DFT results

According to PW91, cubic CoFePd₂ [Fm3̄m] has a magnetic moment of 1.4 μB/atom.